Simulation summary

Q: What does r²SCAN+U give for Ag2VF6 [P21/c]?
A: The energy above hull (E_hull) is 7 meV per atom and the density is 5.16 g cm⁻³.

Q: What does DFT-r2SCAN give for Ba5LaIn6 [Immm]?
A: The modulus of elasticity in shear is 14.8 GPa, the E-modulus is 37.9 GPa, the Poisson's ratio is 0.28, the density is 5.63 g cm⁻³, the bulk modulus B is 28.7 GPa and the universal anisotropy factor AU is 1.4.

Task: estimate the r²SCAN+rVV10 result for C11H10Cl2CuIN2S2 [P-1].
Answer: atomic volume 14 Å³ per atom

Task: estimate the DFT-r2SCAN result for VCo2B4 [Immm].
Answer: C11 582 GPa, C12 184 GPa, C13 165 GPa, C22 508 GPa, C23 176 GPa and C33 668 GPa

Task: estimate the DFT-r2SCAN result for LiPa2TaO8 [Cmmm].
Answer: E_f -3.4 eV/atom

Task: estimate the r²SCAN+rVV10 shifted to the HSE06 gap result for C7H7N3O2S [P-1].
Answer: long-wavelength refractive index 1.98, ε∞ 3.90, index of refraction n for 589 nm light 2.17, long-wavelength Δn 0.746, Δn at 589 nm 1.088 and optical absorption edge at 1 μm⁻¹ (direct transitions only) 2.68 eV

Task: estimate the DFT-r2SCAN result for Mn3Fe [Immm].
Answer: lightness in the CIE L*a*b* color space 83, CIE a* -2, colour coordinate b* 6 and metric chroma C*ab 6

Q: What does DFT-r2SCAN give for MnNi2 [C2/m]?
A: The magnetic moment is 1.7 μB per atom.